Calculated properties

aluminum nitride (AlN), point defect Ce_Al, neutral, 1 unpaired electron, 1e20 defects/cm³, averaged over directions by r²SCAN + T-matrix and Boltzmann transport (remark: this method missed its lab check; leaves out scattering by the defect's spin or reorientation) => phonon thermal conductivity at 300 K with the defect's mass mismatch but unchanged force constants 132 W m⁻¹ K⁻¹, lattice thermal conductivity at 300 K with defect scattering from force-constant changes only 156 W m⁻¹ K⁻¹